First-principles data

At the r2SCAN level, Nb at the coincidence boundary between Mo (001) and TiN (001) (minimum-energy site, areal solute density 1/0.79 nm⁻², commensurate 8:9 surface cells, θ = 45°, ε(TiN) = -0.7%, -0.7%) (remark: an idealized interface, with no sites tried inside the TiN) shows a shortest Nb-N distance from the solute of 2.35 Å, a shortest Nb-Mo distance from the solute of 2.80 Å, a shortest Nb-Ti distance from the solute of 3.16 Å, a Bader charge of the Nb solute of 0.93 e and a Voronoi volume of the Nb solute of 18.0 Å³.
At the r2SCAN level, Nb-segregated Mo(110)/wz-AlN(000-1) coincidence interface, N-terminated (minimum-energy site, areal solute density 1/0.84 nm⁻², commensurate 6:5 surface cells, θ = 19.5°, ε(AlN) = 1.4%, -0.6%) (remark: an idealized interface, with no sites tried inside the AlN) shows a shortest Nb-N distance from the solute of 2.27 Å, a shortest Nb-Mo distance from the solute of 2.68 Å, a shortest Nb-Al distance from the solute of 2.87 Å, a Bader charge of the Nb solute of 0.93 e, a Hirshfeld magnetic moment of the Nb solute of 0.00 μB and a Voronoi volume of the Nb solute of 15.1 Å³.